Task: estimate the ωB97X-D3(BJ) result for gaseous SiBr2F2.
Answer: dipole moment 0.81 D

Task: estimate the rev-vdW-DF2 result for gaseous Fe(hfac)2(thf)2 (from the crystal with space group Pna21, 8 formula units per primitive cell).
Answer: dipole moment 1.29 D and mean Fe-O bond length 2.052 Å

Q: What does ωB97X-D3(BJ) give for gaseous TaH4F?
A: The dipole moment is 1.21 D.

Task: estimate the rev-vdW-DF2 result for gaseous Hf(C11H23N2)(C5Me5)(Me)2 (C11H23N2 has SMILES CCN=C([N-]C(C)(C)C)C(C)(C)C) (from the crystal with space group P21/c, 4 formula units per primitive cell, hypothetical packing copied from the Zr analogue, an ordered model of a disordered crystal).
Answer: dipole moment 2.94 D, mean Hf-N bond length 2.260 Å and mean Hf-C bond length 2.461 Å

Task: estimate the ωB97X-D3(BJ) result for gaseous W(OOH)Cl5.
Answer: dipole moment 0.68 D

Task: estimate the rev-vdW-DF2 result for gaseous Fe(C9H14P)(C5H5) (C9H14P has SMILES CC(C)(C)[PH+]=C1C=CC=C1) (from the crystal with space group P212121, 4 formula units per primitive cell).
Answer: dipole moment 1.20 D, lowest harmonic wavenumber 32 cm-1 and mean Fe-C bond length 2.034 Å

Q: What does ωB97M-V without VV10//ωB97X-D3(BJ) give for gaseous NbF5(NHMe2) (name: (dimethylamine)pentafluoroniobium)?
A: The dipole moment is 5.01 D.

Task: estimate the ωB97X-D3(BJ) result for gaseous Hf(CH3O)(OH)3.
Answer: dipole moment 0.15 D